First-principles data

HSE06-D3(BJ)//r2SCAN+rVV10 with a CCSD(T) cluster correction gives the etch step (*O)Si(OH)3 + HF(g) → *OH + SiF(OH)3(g) (HF breaking the last Si-O back bond; once the site has reacted with 1 H2O) on (0001)-oriented α-quartz (SiO2) with 9.7 × 10¹⁴ geminal surface hydroxyls per cm² (1.44 nm² surface cell) (remark: not checked against measurements) a pre-reaction adsorption energy (negative = favorable) of -0.25 eV, a ΣE(isolated products) − ΣE(isolated reactants) of 0.42 eV, a final-state energy relative to the separated reactants (products still adsorbed) of -0.74 eV and an energy required to desorb the volatile reaction product of 1.17 eV.
r2SCAN+rVV10 predicts that acetic acid adsorbed on bare bixbyite Y2O3(111) (coverage 0.52 per nm², intact) (remark: at best metastable, as a reacted form is lower in r2SCAN+rVV10) has a net charge of the adsorbed species by Bader partitioning of -0.28 e and an adsorption-induced change in vacuum level, ΔE_vac of 0.12 eV.
rev-vdW-DF2 on r2SCAN+rVV10 geometries predicts that one H2O molecule in methylated silica glass (SiCOH) with three Si atoms for every two methyl groups (simulation cell Si27C18O45H54) (at the bottleneck of one simulation cell, centered 2 Å from the nearest atom of the unperturbed glass, shortest guest–host contact H···H 2.08 Å) (remark: not checked against measurements; the glass is a bond-switching model; a lower path may be missing) has an activation energy for permeation, from the gas phase to the top of the easiest path through the glass of 0.02 eV and an activation energy for diffusion, from the most stable site to the top of the easiest path through the glass of 0.56 eV.
PBEsol ΔSCF on r2SCAN+rVV10 geometries gives a surface Co atom (bonded to 7 Si, and to Cl of the adsorbate; 0.5 Å below the adsorbate-free surface's top heavy atom; one of 2 alike) beside reacted Cl2 (split into 2 × Cl (on Co and Si)) on bare CoSi2(111), ending in a Si-Co-Si trilayer (coverage 0.91 per nm²) (remark: its lab check passed, but had no case like this; its calibration, in a metal, may not carry over; other products may be lower) an EB(Co 2p3/2) (EF = 0, calibrated to one experimental line) of 778.30 eV.
HSE06 on r2SCAN+rVV10 geometries gives zinc blende Al0.67Sc0.33N with Hf on 18.8% of the cation sites and compensating vacancies on 6.25% of the cation sites (stress-free, one quasi-random Al20Sc16Hf9N48 cell) (remark: not checked against measurements) a valence band offset relative to the wurtzite phase (anion-aligned) of -0.10 eV and a ΔEc relative to wurtzite (anion-aligned) of -0.51 eV.
LAK with a full core hole on r2SCAN geometries predicts that an O atom (of a hydroxyl; neighbours Zn at 2.13 Å (which has 4 O), In at 2.19 Å (6 O), In at 2.20 Å (6 O); H at 1.010 Å; 1.01 Å from the defect) at interstitial H (charge +1; as a hydroxyl; nearest metals Zn at 2.4 Å, Zn at 2.6 Å, In at 2.6 Å, In at 2.8 Å and In at 3.0 Å) in amorphous InZnO_x (In/Zn = 1/1) (spectral broadening 1 eV, measured ZnO peak used as the energy calibration standard) (remark: such values missed their lab check; a learned potential made the glass) has an oxygen K-edge XAS onset (0.25 Mb cross-section threshold) of 533.19 eV, an O K-edge absorption centroid position in the 528–548 eV window of 539.53 eV, an energy of the 1st of 3 peaks in the oxygen K-edge X-ray absorption spectrum of 534.9 eV, an O K-edge NEXAFS peak energy (2nd peak out of 3) of 536.9 eV and an energy of the 3rd of 3 peaks in the O K-edge XAS spectrum of 539.6 eV.
r2SCAN predicts that an O atom (bonded to 2 Ga and 2 Zn; 2.95 Å from the defect) at an O vacancy holding one H (charge -1; as H on metal; the missing O was bonded to 2 Ga and 2 Zn; nearest metals Ga at 1.8 Å, Zn at 2.6 Å, Zn at 2.8 Å, Zn at 3.3 Å and Zn at 3.4 Å) in amorphous GaZnO_x (Ga/Zn = 1/2) (remark: such values missed their lab check; a learned potential made the glass; metals trap two of the electrons, and in HSE06 such forms are almost never as stable as charge +1; includes a lasting rearrangement of the glass) has an electric quadrupole coupling constant C_Q of the O-17 nucleus of -2.92 MHz and an asymmetry parameter of the nuclear quadrupole interaction of 0.78.
HSE06-D3(BJ)//r2SCAN+rVV10 predicts that the reaction O-H* + Mo(PhEt)2 → O-Mo(PhEt)(PhEt·H)* (Mo(PhEt)2 = bis(ethylbenzene)molybdenum) at a full inhibitor layer of acetylacetone (enol) (bound by Hacac + OH* → C5H7O2* + H2O; 3.6 per nm²), less one molecule per cell, on amorphous Al2O3 with 7.2 OH/nm² (1.11 nm² supercell) (remark: not checked against measurements; a lower path may exist; an unconfirmed saddle; crowded by its periodic images; one patch of a glass that a learned potential made; the slab has a lower form) has a reaction barrier from the adsorbed state of 3.43 eV.